Calculated properties

DFT-PBEsol gives CsTl2NbTeSe3 (Cm) a formation energy per atom of -0.65 eV per atom.
DFT-PBEsol gives tetragonal Ni5Pt3Si4 (I-42m, tetragonal) a formation energy per atom of -0.58 eV per atom.
DFT (LDA) gives In3GaTe10 (Cm) (remark: doubtful: it includes the strain energy of another functional's geometry) a formation energy per atom of -0.16 eV per atom.
DFT-PBEsol predicts that orthorhombic Hf2Co2Zn (Immm, orthorhombic) has a formation energy per atom of -0.39 eV per atom.
rMS-RPBEl predicts that cubic ZrFeRhGa (F-43m, cubic) (remark: doubtful: it includes the strain energy of another functional's geometry) has a formation energy per atom of -0.62 eV per atom.
DFT-PBEsol predicts that Zr6Co6LiNi2 (Immm) has a formation energy per atom of -0.30 eV per atom.
hybrid DFT (HSE06) predicts that cubic W3Pt (Pm-3n, cubic) (remark: doubtful: it includes the strain energy of another functional's geometry) has a formation energy per atom of 0.07 eV per atom.
mBEEF predicts that monoclinic Pt2Pd4In (C2/m, monoclinic) (remark: doubtful: it includes the strain energy of another functional's geometry) has a formation energy per atom of -0.29 eV per atom.
MACE-MPA-0 (machine-learned potential) predicts that rhombohedral Sc3O (R-3c, rhombohedral) has a formation energy per atom of -1.53 eV per atom.
hybrid DFT (HSE06) gives rhombohedral Au2Ag3 (R-3m, rhombohedral) (remark: doubtful: it includes the strain energy of another functional's geometry) a formation energy per atom of -0.04 eV per atom.
DFT (r2SCAN) predicts that rhombohedral Fe2Co3Ni2 (R3m, rhombohedral) has a formation energy per atom of 0.00 eV per atom.
SCAN+rVV10 gives tetragonal CoNiCu (P4mm, tetragonal) (remark: doubtful: it includes the strain energy of another functional's geometry) a formation energy per atom of 0.08 eV per atom.
SevenNet-0 (machine-learned potential) gives monoclinic AgZnGaSe3 (Cm, monoclinic) a formation energy per atom of -0.53 eV per atom.
MACE-MPA-0 (machine-learned potential) gives tetragonal TaPd9InGa (I4/mmm, tetragonal) a formation energy per atom of -0.49 eV per atom.
DFT (r2SCAN) gives tetragonal Mn2FePtNi2 (P4mm, tetragonal) a formation energy per atom of -0.30 eV per atom.
DFT (r2SCAN) predicts that hexagonal NiWP2 (P63/mmc, hexagonal) has a formation energy per atom of -0.51 eV per atom.
r2SCAN+rVV10 predicts that trigonal BiSF (P3m1, trigonal) (remark: doubtful: it includes the strain energy of another functional's geometry) has a formation energy per atom of -1.42 eV per atom.
hybrid DFT (HSE06) predicts that tetragonal Ba2NiN2 (I4/mmm, tetragonal) has a formation energy per atom of -0.53 eV per atom.
DFT-PBEsol gives HfZrIrW3 (R3m) a formation energy per atom of -0.29 eV per atom.
hybrid DFT (HSE06) predicts that tetragonal BaLa4 (I4/mmm, tetragonal) (remark: doubtful: it includes the strain energy of another functional's geometry) has a formation energy per atom of 0.08 eV per atom.
hybrid DFT (HSE06) predicts that monoclinic Sn4Hg2Se3Te3 (Pm, monoclinic) has a formation energy per atom of -0.30 eV per atom.
hybrid DFT (HSE06) gives Mg4Pt2InAl (P-6m2) (remark: doubtful: it includes the strain energy of another functional's geometry) a formation energy per atom of -0.70 eV per atom.
rev-vdW-DF2 gives tetragonal Y4AuAl3 (P4/mmm, tetragonal) (remark: doubtful: it includes the strain energy of another functional's geometry) a formation energy per atom of -0.57 eV per atom.
PET-OMat-S (machine-learned potential) gives cubic TiRhCoSn (F-43m, cubic) (remark: not the ground state) a formation energy per atom of -0.51 eV per atom.